We ran the study of a defect (r²SCAN+rVV10, against HSE06's band edges) on an Al interstitial (Al(i)) in tetragonal Ag2MgGeSe4 in I-4 and found that its defect's formation energy in mid-gap, under the growth that favours it is 2.97 eV and its interstitial's formation energy in mid-gap, from its element is 0.99 eV.
When an In interstitial (In(i)) in monoclinic Hg2Ge2AsP3 in C2 is calculated with the study of a defect (r²SCAN, against HSE06's band edges), the defect's formation energy in mid-gap, under the growth that favours it is 3.02 eV and the interstitial's formation energy in mid-gap, from its element is 2.28 eV.
When a Pd interstitial (Pd(i)) in cubic Ag3Sn2Ge3P6 in I-43m is calculated with the study of a defect (r²SCAN, against HSE06's band edges), the defect's formation energy in mid-gap, under the growth that favours it is 1.69 eV and the interstitial's formation energy in mid-gap, from its element is 0.53 eV.
When Al incorporated on the Si sublattice (Al(Si)) in monoclinic Mg2Si2As3P in C2 is calculated with the study of a defect (r²SCAN, against HSE06's band edges), the defect's formation energy in mid-gap, under the growth that favours it is 0.49 eV and the defect's formation energy in mid-gap on its cheapest site, under the growth that favours it is 0.49 eV.